First-principles data

- Hf4N2SZn (space group P-6m2): r²SCAN shear modulus 106 GPa, Young's modulus 265 GPa, Poisson ratio 0.24, density 11.7 g/cm³, hydrostatic bulk modulus 172 GPa, universal anisotropy index 0.09
- Nb-Ni-Cu-In compound NbNiCuIn (space group F-43m): r²SCAN shear modulus 54.7 GPa, Young's modulus 148 GPa, Poisson ratio 0.35, density 9.22 g/cm³, hydrostatic bulk modulus 169 GPa, universal anisotropy index 1.7
- B4Ca2Co2Ir2Rh (space group Fmmm): r²SCAN shear modulus 84.3 GPa, Young's modulus 219 GPa, Poisson ratio 0.30, density 8.43 g/cm³, hydrostatic bulk modulus 179 GPa, universal anisotropy index 0.39
- Y2MnCuC (yttrium manganese copper carbide) (space group P4/mmm): r²SCAN shear modulus 60.4 GPa, Young's modulus 149 GPa, Poisson ratio 0.23, density 5.48 g/cm³, hydrostatic bulk modulus 92.2 GPa, universal anisotropy index 0.63
- FGdO4S (space group Pnma): r²SCAN shear modulus 39.0 GPa, Young's modulus 104 GPa, Poisson ratio 0.33, density 4.72 g/cm³, hydrostatic bulk modulus 103 GPa, universal anisotropy index 3.6
- Rh-Au-In compound Rh4AuIn3 (space group P4/mmm): r²SCAN shear modulus 61.2 GPa, Young's modulus 165 GPa, Poisson ratio 0.35, density 12.2 g/cm³, hydrostatic bulk modulus 178 GPa, universal anisotropy index 1.8
- As2Ba2O7 (space group P-1): r²SCAN shear modulus 21.3 GPa, Young's modulus 55.1 GPa, Poisson ratio 0.30, density 4.87 g/cm³, hydrostatic bulk modulus 41.2 GPa, universal anisotropy index 2.4
- Sc-Pd-Al compound Sc2Pd2Al3 (space group C2/m): r²SCAN shear modulus 52.4 GPa, Young's modulus 136 GPa, Poisson ratio 0.30, density 5.22 g/cm³, hydrostatic bulk modulus 113 GPa, universal anisotropy index 0.70
- SrTa2S6 (strontium tantalum sulfide) (space group C2/m): r²SCAN+rVV10 shear modulus 19.1 GPa, Young's modulus 50.5 GPa, Poisson ratio 0.32, density 4.68 g/cm³, hydrostatic bulk modulus 45.9 GPa, universal anisotropy index 1.8
- CoNb3Se8 (space group Pmm2): r²SCAN+rVV10 shear modulus 25.9 GPa, Young's modulus 65.3 GPa, Poisson ratio 0.26, density 6.29 g/cm³, hydrostatic bulk modulus 37.8 GPa, universal anisotropy index 3.2
- K-Co-In compound KCo2In9 (space group P6/mmm): r²SCAN shear modulus 34.8 GPa, Young's modulus 85.6 GPa, Poisson ratio 0.23, density 7.04 g/cm³, hydrostatic bulk modulus 52.2 GPa, universal anisotropy index 0.06
- Ba-Al-Sn compound Ba2Al7Sn (space group P-4m2): r²SCAN shear modulus 36.5 GPa, Young's modulus 88.9 GPa, Poisson ratio 0.22, density 3.93 g/cm³, hydrostatic bulk modulus 52.4 GPa, universal anisotropy index 0.54